Simulation summary

compound; symmetry; method; formation energy [eV per atom]
NaTi2VO6; Amm2; r²SCAN; -2.94